DFT results

When a surface F atom (bonded to Al; accepting an H bond from N; 0.1 Å below the adsorbate-free surface's top heavy atom; F-Al 1.67 Å; one of 3 alike) beside intact adsorbed NH3 on AlN(0001), with three F for every four top Al atoms (coverage 1.00 per nm²) is calculated with r2SCAN on r2SCAN+rVV10 geometries (remark: the slab has an unscreened polarization field; a bond of the surface opens), the ground-state Bader charge of F is -0.85 e, the Bader charge on core-ionised F, counting the hole's positive charge is -0.01 e and the initial-state ΔBE(F 1s) range across like atoms (max − min) is 0.15 eV.